Computed values

- IrAl31Sb8As24 [R3m, #160]: r2SCAN+rVV10 volumetric mass density 4.08 g/cc, energy above the convex hull of competing phases 91 meV per atom, cohesive energy 3.87 eV per atom
- Th3Pd2Si4 [C2/m, #12]: r²SCAN volumetric mass density 8.95 g/cc, energy above the convex hull of competing phases -22 meV per atom, cohesive energy 5.93 eV per atom, density of states at the Fermi energy 0.40 per eV per atom
- NiGe [P4/nmm, #129]: r²SCAN volumetric mass density 8.41 g/cc, energy above the convex hull of competing phases 122 meV per atom, cohesive energy 4.41 eV per atom, density of states at the Fermi energy 0.29 per eV per atom
- alpha-Zn2V2O7 [C2/c, #15]: r²SCAN volumetric mass density 3.95 g/cc, energy above the convex hull of competing phases -20 meV per atom, cohesive energy 5.15 eV per atom
- Mn9Co8Al18Ge [C2/m]: r²SCAN volumetric mass density 5.51 g/cc, energy above the convex hull of competing phases 63 meV per atom, cohesive energy 4.11 eV per atom, density of states at the Fermi energy 0.36 per eV per atom
- Ce2ZrN3 [Immm, #71]: r²SCAN volumetric mass density 7.83 g/cc, energy above the convex hull of competing phases 51 meV per atom, cohesive energy 6.42 eV per atom, density of states at the Fermi energy 0.71 per eV per atom
- FeHf14ZrO32 [P1, #1]: r2SCAN0 volumetric mass density 9.61 g/cc, energy above the convex hull of competing phases 48 meV per atom
- CaV2O6 [C2/m, #12]: r²SCAN volumetric mass density 3.10 g/cc, energy above the convex hull of competing phases -15 meV per atom, cohesive energy 5.97 eV per atom
- Zr2Cu2Si3 [P4/nmm, #129]: r²SCAN volumetric mass density 6.02 g/cc, energy above the convex hull of competing phases 31 meV per atom, cohesive energy 5.34 eV per atom, density of states at the Fermi energy 0.37 per eV per atom
- OsBe7Ge8As16 [P1]: r²SCAN volumetric mass density 5.23 g/cc, energy above the convex hull of competing phases 85 meV per atom, cohesive energy 3.63 eV per atom
- ScInS3 [Cmc21]: r2SCAN+rVV10 volumetric mass density 3.65 g/cc, energy above the convex hull of competing phases 52 meV per atom, cohesive energy 4.64 eV per atom
- Sc3ZnN [Pm-3m, #221]: r²SCAN volumetric mass density 4.21 g/cc, energy above the convex hull of competing phases 11 meV per atom, cohesive energy 4.77 eV per atom, density of states at the Fermi energy 0.23 per eV per atom
- orthorhombic CaVO3: r²SCAN volumetric mass density 4.33 g/cc, energy above the convex hull of competing phases -15 meV per atom, cohesive energy 6.08 eV per atom, density of states at the Fermi energy 0.31 per eV per atom [measured: density 4.291 g/cm³ (perovskite type, X-ray cell volume)]
- TlP5 [Pmc21, #26]: r²SCAN volumetric mass density 4.18 g/cc, energy above the convex hull of competing phases -15 meV per atom, cohesive energy 3.23 eV per atom
- Sc2SiS [I41/amd, #141]: HSE volumetric mass density 3.27 g/cc, energy above the convex hull of competing phases 55 meV per atom
- ScZr2Sn [P4/mmm]: r²SCAN volumetric mass density 6.43 g/cc, energy above the convex hull of competing phases 72 meV per atom, cohesive energy 5.07 eV per atom, density of states at the Fermi energy 1.16 per eV per atom